DFT results

r2SCAN+rVV10 run on K2NdErTe4 (space group No. 10) finished: effective mass of electrons along the crystallographic b axis = 0.40 m0, me* (4° from [100]) = 0.48 m0, electron m* at 4° relative to the a–b plane normal = 0.80 m0
r2SCAN meta-GGA run on NaLa2BiO6 (space group No. 14) finished: effective mass of electrons along the crystallographic b axis = 0.84 m0, me* (3° from [100]) = 1.4 m0, electron m* at 3° relative to the a–b plane normal = 1.4 m0